DFT results

PbSb2O6 in C2/m, with the lattice vectors of PbV2O6; HSEsol (remark: without LO-TO splitting); top zone-centre optical mode: 874 cm⁻¹
Ba2LaTaO6 in C2/m; PBEsol; average volume per atom: 15.8 Å3/atom
Ta3TeS in Cmcm; r²SCAN+D3(BJ); mean separation ⟨d⟩ between sulfur and its 5 closest neighbors: 2.554 Å
La3AlC in Pm-3m; r²SCAN-L; electronic DOS in a window of about ±0.2 eV centered on the Fermi energy: 0.668 states/eV per atom